{"formula": "hydroxyl-covered monoclinic ZrO2(-111) with a bridging OH density of 4.5 × 10¹⁴ cm⁻²", "case": "O atom (bonded to P, and to Zr of the surface) of intact adsorbed BuPO3H2, surface coverage 0.75 nm⁻²", "xc": "r²SCAN+rVV10", "remark": "at best metastable, as a reacted form is lower", "r(O-P) [Å]": 1.50, "adsorbate–surface O–Zr bond length [Å]": 2.18, "z coordinate relative to the highest non-hydrogen atom of the slab without adsorbate [Å]": 0.7}